Computed values

When hydrogen at the (110) twist boundary (Σ3) of bcc molybdenum (interstitial occupancy, solute areal density of 4.75×10¹⁴ cm⁻²) is calculated with r²SCAN + Landauer transport (remark: this method missed its lab check on pure metals' clean boundaries; may not be converged), the additional specific resistance due to the solute is 0.101 fΩ m², the resistance-area product is 0.860 fΩ m², the R̄ is 49.9 % and the ballistic Landauer conductance per unit area is 0.5798 ×10¹⁵ S/m². When grain-boundary Cl in fcc Cu (Σ13 symmetric tilt, plane (320), axis [001]) (on Cu sites, solute coverage 1.45 atoms/nm²) is calculated with PBEsol + Landauer transport (remark: the same calculation in r2SCAN missed its lab check on pure metals' clean boundaries; may not be converged), the additional specific resistance due to the solute is 0.223 fΩ m², the resistance-area product is 0.339 fΩ m², the R̄ is 28.3 % and the ballistic Landauer conductance per unit area is 0.8362 ×10¹⁵ S/m².